Computed values

| formula | space group | case | functional | E_sol(Sn) [eV] | tin solution energy E_sol at saturation [eV] | V(cell with one Sn solute) − V(pristine cell) [Å³] |
|---|---|---|---|---|---|---|
| hexagonal N6Nb5 | P63/mcm, no. 193 | dilute Sn impurity | r2SCAN | 2.53 | 2.53 | 3.2 |
| trigonal Co4Fe3Ge2 | P-3m1, no. 164 | dilute Sn impurity | r2SCAN | 0.82 | 0.82 | 7.2 |